Simulation summary

With RPBE//rev-vdW-DF2, we obtain for an overlayer of CH3O on Si-terminated HfSi(210) (b < c < a setting) (1.07 nm² surface supercell) (remark: not checked against measurements; the surface itself rearranges; at best metastable in rev-vdW-DF2) an integral formation energy per adsorbate at 10.3 nm⁻² coverage, vs. CH4(g), H2O(g) and H2(g) of 1.15 eV.
With LAK on r2SCAN geometries, we obtain for an O atom (of a hydroxyl; neighbours Ga at 1.85 Å (which has 4 O), Ga at 1.97 Å (4 O); H at 0.984 Å; 0.98 Å from the defect) at interstitial H (charge -1; as a hydroxyl; nearest metals Ga at 2.5 Å, Ga at 2.5 Å, Zn at 2.9 Å, Ga at 3.0 Å and Ga at 3.2 Å) in amorphous Ga-Zn oxide (Ga:Zn = 2:1) (remark: such values missed their lab check; a learned potential made the glass; metals trap two of the electrons, and in HSE06 such forms are almost never as stable as charge +1; includes a lasting rearrangement of the glass) a nuclear quadrupole coupling constant C_Q of ¹⁷O of 6.57 MHz and a η (EFG) of 0.86.
Calculations on B on C's site next to interstitial F in 4H-SiC (P63mc) (4H polytype, charge 0, on the C site with 4 Si at 1.89 Å, atom: F with 1 B at 1.48 Å and 1 Si at 1.63 Å, part of the defect) with r2SCAN ΔSCF (remark: such values missed their lab check, which had only other elements) yield a F 1s core-level binding energy shift relative to substitutional F on the C site in charge state +1 of -0.30 eV, a F 1s initial-state CLS vs. F_C (q = +1) of -0.65 eV and a final-state relaxation contribution to the F 1s BE shift (reference: F on the C sublattice at charge +1) of 0.35 eV.
With PBEsol on HSE06 geometries, we obtain for Sn_{Si}–Si_{i} in c-Si (charge +1, spin 1/2, about Cs symmetry, nucleus: Si with 4 Si at 2.35 to 2.36 Å, 4.5 Å from the atom with the most spin, mean of 2 alike) (remark: this charge is never the stable one; the isotropic part lacks core polarization) an A_iso(²⁹Si) of -63.0 MHz and an axial component b of the ²⁹Si hyperfine tensor (A∥ = a + 2b) of -1.51 MHz.